Calculated properties

crystal  case  functional  remark  result
SiCl2(NCO)⁻(g) → SiCl2⁻(g) + NCO(g)  -  ωB97M-V//ωB97X-D3(BJ)  not checked against measurements  D(0 K) 4.91 eV
shorted ferroelectric capacitor with P4mm BaTiO3(001) meeting the terminal Co plane of CoAl(001) at both interfaces  16 cation planes thick, ending in TiO2 below and BaO above, CsCl-type CoAl strained to fit the film, abrupt single-domain model, polarized toward the top interface, planes counted from the interface that the polarization points away from  r2SCAN+rVV10  not checked against measurements  DOS at the Fermi level in cation layer 7 0.00042 per eV per cation; DOS at the Fermi level in cation layer 8 1.4e-05 per eV per cation; DOS at the Fermi level in cation layer 9 0.0015 per eV per cation; DOS at the Fermi level in cation layer 10 7.1e-05 per eV per cation; DOS at the Fermi level in cation layer 11 0.0094 per eV per cation; DOS at the Fermi level in cation layer 12 0.00037 per eV per cation
baddeleyite-type HfO2  Mn_Hf defect, charge -2, spin 5/2, about C1 symmetry, nucleus: O with 3 Hf at 2.08 to 2.20 Å and 1 Mn at 2.34 Å, 2.34 Å from the atom with the most spin  hybrid DFT (HSE06)  -  ¹⁷O principal hyperfine coupling constant (smallest in magnitude) -4.22 MHz; intermediate-magnitude principal value of the ¹⁷O hyperfine tensor -4.52 MHz; largest-magnitude principal value of the ¹⁷O hyperfine tensor -7.84 MHz; core contribution to the ¹⁷O Fermi contact term 0.57 MHz
Pca2₁ Hf0.5Zr0.5O2 with 6.25% Ga on cation sites, compensated by vacancies on 1.56% of O sites  Hf15Zr15Ga2O63 SQS (one configuration), (111) film strained biaxially by 0%, collective polarization reversal with role reversal of polar and spacer layers  DFT-PBEsol  not checked against measurements  transition-state energy for polarization switching, relative to the initial polar state 42.5 meV per formula unit; energy difference between the reversed and initial states at fixed dopant positions 20.5 meV per formula unit; switched charge density along c divided by two (Ps) 45.9 μC/cm²